formula  symmetry  functional  result
K2TmSbTe4  P2/m  r2SCAN+rVV10  electron mass (along b) 0.15 m_e; electron mass (at 3° from a) 0.29 m_e; electron mass (at 3° from the normal to the ab plane) 0.65 m_e
Sn2OF2  C2/m  r2SCAN+rVV10 shifted to the HSE06 gap  refractive index at long wavelengths 2.12; electronic permittivity 4.48; refractive index at 589 nm 2.24; birefringence at long wavelengths 0.187; birefringence at 589 nm 0.260; Abbe number 11
AuS2Br  C2221  r²SCAN  r2SCAN gap without the coupling 1.06 eV
Ag2HgGeF8  P2/m  r2SCAN shifted to the HSE06 gap  onset of direct absorption at 1 per μm 3.28 eV; computed onset above band gap 0.40 eV; onset of direct absorption at 10 per μm 5.02 eV; direct absorption at 589 nm 0.00 per μm; efficiency of an ideal solar cell 0.5 μm thick by direct absorption 2.6 %
KPdF6  R-3m  r²SCAN  absorption of a small sphere in water (400 to 700 nm) 3.6 μm²/μm³; absorption of a small sphere in water (700 to 1350 nm) 6.5 μm²/μm³
V3Cr13  Amm2  r²SCAN  net moment 0.07 μB per atom
Sc3Se  Pnma  r²SCAN  elastic constant (C11) 132 GPa; elastic constant (C12) 47.8 GPa; elastic constant (C13) 53.0 GPa; elastic constant (C22) 124 GPa; elastic constant (C23) 34.2 GPa; elastic constant (C33) 93.3 GPa
LaCu2Sb2O4Te2  I4/mmm  r2SCAN+rVV10  states at the Fermi level per eV per atom of its element (La 5d) 0.015; states at the Fermi level per eV per atom of its element (La 4f) 0.003; states at the Fermi level per eV per atom of its element (Cu 3d) 0.22; states at the Fermi level per eV per atom of its element (Sb 5s) 0.032; states at the Fermi level per eV per atom of its element (Sb 5p) 0.080; states at the Fermi level per eV per atom of its element (O 2p) 0.019
Nb2CSb2  R-3m  r2SCAN+rVV10  states at the Fermi level 0.45 per eV per atom
CaAg2F8  P4/mcc  r2SCAN with spin–orbit coupling  valence spin splitting 0.00 meV; valence spin splitting coefficient α 0.00 eV Å; conduction spin splitting 0.00 meV; conduction spin splitting coefficient α 0.00 eV Å
NaCaCeCl6  P-31c  r2SCAN+U  electron density of states mass 37 m_e; effective density of conduction states at 300 K 5.7e+21 per cm³; distance to the next conduction band of its spin 0.00 eV; distance to the conduction bottom of the other spin 0.81 eV; hole density of states mass 28 m_e; effective density of valence states at 300 K 3.6e+21 per cm³
ZrI4  C2/c  r2SCAN+rVV10  mean Bader charge (Zr) 2.00 e; mean Bader charge (I) -0.50 e
CaIr2SiAs  P4/nmm  r²SCAN  states at the Fermi level 0.46 per eV per atom
Ca2RuSi2  C2/m  r²SCAN  electrons per atom (filled shells, Ru 4d) 7.7; band centre from the Fermi level (filled shells, Ru 4d) -2.40 eV; electrons per atom (filled shells, Si 3p) 3.3; band centre from the Fermi level (filled shells, Si 3p) -2.59 eV
NiTcO2  C2/m  r2SCAN+U  mean Bader basin volume (Ni) 11.0 Å³; mean Bader basin volume (Tc) 12.9 Å³; mean Bader basin volume (O) 10.3 Å³
C20H24CuN2O4  P-1  r2SCAN+rVV10  volume 8.4 Å³ per atom